DFT results

Q: What does r2SCAN give for Ba2AuAl4Si3 (P-4m2)?
A: The 5d-projected local density of states at the Fermi level per eV per barium atom is 0.32, the 5d-projected local density of states at the Fermi level per eV per gold atom is 0.060, the 3p-projected local density of states at the Fermi level per eV per aluminum atom is 0.23 and the 3p-projected local density of states at the Fermi level per eV per silicon atom is 0.13.

Q: What does r²SCAN+rVV10 give for C8H2O3Br2 (P-1)?
A: The shear modulus is 5.7 GPa, the E is 14.9 GPa, the transverse contraction ratio is 0.31, the volumetric mass density is 2.51 g/cc, the bulk modulus of elasticity is 11.7 GPa and the universal anisotropy index (5G_V/G_R + K_V/K_R − 6) is 15.

Q: What does r2SCAN give for Ba2NiSi3 (P-62m)?
A: The volume-specific absorption cross-section σ_abs/V of a small sphere in H₂O (400–700 nm) is 14 μm²/μm³ and the volume-specific absorption cross-section σ_abs/V of a small sphere in H₂O (700–1350 nm) is 8.2 μm²/μm³.

Q: What does r²SCAN+U give for manganese(II) nitrate (Pa-3)?
A: The AFM ordering temperature (T_N) is 0.39 K, the molecular-field ordering temperature is 1.1 K, the Curie–Weiss temperature is -3.5 K and the energy span of the magnon dispersion is 0.23 meV.

Q: What does r²SCAN+rVV10 give for Fr2Se2Zn (Ibam)?
A: The computed minimum direct band gap is 2.39 eV, the computed E_g^SOC is 2.22 eV and the computed SOC-corrected minimum direct gap is 2.27 eV.

Q: What does r2SCAN give for La6SbSn (P4/mmm)?
A: The reflectance trough wavelength is 450 nm and the reflectance at the dip is 43 %.

Task: estimate the r2SCAN result for Ni3SrZn6 (R3m).
Answer: density of states at the Fermi energy 0.33 per eV per atom

Task: estimate the r²SCAN+U result for ZnMn3Nb2O9 (P3c1).
Answer: B/G 2.85, longitudinal sound velocity v_L 6.45 km/s, shear-wave speed c_s 3.15 km/s, mean acoustic wave velocity 3.54 km/s, Debye temperature (Θ_D) 467 K and κ_L,min 1.4 W m-1 K-1

Q: What does r2SCAN give for marcasite-type RuP2 (Pnnm)?
A: The m_e* along a is 0.44 m_e, the electron mass parallel to the c-axis is 0.76 m_e and the electron effective mass along the b axis is 1.6 m_e.

Task: estimate the r²SCAN+rVV10 result for C14H15O22S4Sc3 (P-1).
Answer: intralayer electron effective mass 3.5 m_e, electron DOS mass m_de 5.3 m_e, conduction-band effective DOS at 300 K 3e+20 cm⁻³, gap to the next-higher conduction band 0.09 eV, hole eff. mass 4.7 m_e and intralayer hole effective mass 24 m_e

Q: What does r²SCAN+rVV10 give for silicon diarsenide (C2/m)?
A: The electron effective mass along the b axis is 0.16 m_e, the electron effective mass along [10−1] is 0.41 m_e and the m_e* at 24° from the ab-plane normal is 3.2 m_e.

Q: What does r²SCAN+U give for Gd2O7V2 (P-1)?
A: The effective valence band density of states (300 K) is 4.6e+20 cm⁻³, the splitting between the top valence band and the next same-spin band is 0.01 eV and the ΔE to VB top of opposite spin is 2.51 eV.